GGA-PBE predicts that SnHgSe<sub>2</sub> (space group #123) (1.5 GPa) has a near-Fermi-level density of states (DOS, window half-width ≈ 0.2 eV) of 0.261 states/eV per atom and an average band velocity magnitude at E<sub>F</sub> of 7.679 10⁵ m/s.